DFT results

With r²SCAN, we obtain for PtNiTe2 (platinum nickel telluride) (P-3m1, no. 164) (uniaxial strain ε = +1.5% along [1-100]) an average DOS within approximately ±0.2 eV of the Fermi level of 0.620 states/eV per atom. With GGA-PBEsol, we obtain for MoGeC2 (P3m1, no. 156) (uniaxial strain ε = +3% along [0001]) a lattice parameter a of 3.162 Å, a cell parameter along the c axis of 11.48 Å, a density of 6.438 g/cm3, an average distance from each atom to its closest neighbor of 1.992 Å, a min. Mo–1NN distance of 2.011 Å and a maximum first-shell bond length around molybdenum of 2.106 Å.